According to DFT-PBEsol, a single Co adatom on Mn-substituted Ru(0001) (Mn in 1/4 of the top layer) (remark: the same calculation in r2SCAN+rVV10 missed its lab check on metal adatoms; the added element's arrangement is assumed) has an adatom binding energy relative to the free atom (negative = bound) of -4.881 eV. According to r2SCAN+rVV10, one Mo adatom on the Ir(111) surface biaxially compressed by 1.5% (remark: this method missed its lab check on metal adatoms) has an adatom binding energy relative to the free atom (negative = bound) of -4.611 eV. According to r2SCAN+rVV10, a single O atom adsorbed on clean GaN(10$\bar{1}$0) (remark: not checked against measurements) has an adatom binding energy relative to the free atom (negative = bound) of -3.268 eV. At the r2SCAN+rVV10 level, an individual Co adatom on monolayer graphene (remark: this method missed its lab check on metal adatoms; functionals disagree on its spin) shows an adatom binding energy relative to the free atom (negative = bound) of -0.811 eV. At the r2SCAN+rVV10 level, a single Ag adatom on Cu(100) under 1.5% of biaxial tension (remark: this method missed its lab check on metal adatoms) shows an adatom binding energy relative to the free atom (negative = bound) of -2.867 eV. According to RPBE, a single Cu adatom on Zn-substituted Co(0001) (Zn in 1/4 of the top layer) (remark: the same calculation in r2SCAN+rVV10 missed its lab check on metal adatoms; the added element's arrangement is assumed) has an adatom binding energy relative to the free atom (negative = bound) of -2.556 eV. According to RPBE, a single N adatom on W(110) (remark: not checked against measurements) has an adatom binding energy relative to the free atom (negative = bound) of -6.637 eV. At the r2SCAN+rVV10 level, a single Cu adatom on Mg-substituted Mo(110) (Mg in 1/4 of the top layer) (remark: this method missed its lab check on metal adatoms; the added element's arrangement is assumed) shows an adatom binding energy relative to the free atom (negative = bound) of -3.898 eV. At the DFT-PBEsol level, a single Ru adatom on Rh(100) (remark: the same calculation in r2SCAN+rVV10 missed its lab check on metal adatoms; functionals disagree on its spin) shows an adatom binding energy relative to the free atom (negative = bound) of -6.207 eV. At the RPBE level, a single Cr atom adsorbed on clean TiN(100) (remark: the same calculation in r2SCAN+rVV10 missed its lab check on metal adatoms; the program warned about an electronic state) shows an adatom binding energy relative to the free atom (negative = bound) of -0.893 eV. At the DFT-PBEsol level, a single Ag adatom on monolayer MoS$_2$ (remark: the same calculation in r2SCAN+rVV10 missed its lab check on metal adatoms) shows an adatom binding energy relative to the free atom (negative = bound) of -0.823 eV. According to rev-vdW-DF2, a single Ru adatom on monolayer WS2 (remark: the same calculation in r2SCAN+rVV10 missed its lab check on metal adatoms) has an adatom binding energy relative to the free atom (negative = bound) of -2.875 eV.